1. GdRu3B2 [P6/mmm]: GGA-PBE formation energy per atom -0.45 eV/atom
2. KTaI3Cl3 [R3m]: r²SCAN r2SCAN-calculated ε_inf 4.01
3. monoclinic ZrIn₂F₆ [No. 15]: GGA-PBE cell volume per atom 23.7 Å3/atom
4. HgAu2S2 [C2/c]: HSE computed band gap 1.43 eV